We ran optB88-vdW on the (010) surface of Ti₃Se₄ (C2/m, no. 12) (5.2 Å film) and found that its density of states within about 0.2 eV of the Fermi level is 0.668 states/eV per atom.
We ran MS1 on the (010) surface of GaAlAsSb (Cm) (5.3 Å film) and found that its density of states within about 0.2 eV of the Fermi level is 0.298 states/eV per atom.
We ran r2SCAN+SOC on the (100) surface of HfPt₂Cu (I4/mmm, no. 139) (5.9 Å film) and found that its density of states within about 0.2 eV of the Fermi level is 0.796 states/eV per atom.
We ran PBEsol+SOC on the (001) surface of UTcC₂ (Pnma, no. 62) (5.5 Å film) and found that its density of states within about 0.2 eV of the Fermi level is 1.567 states/eV per atom.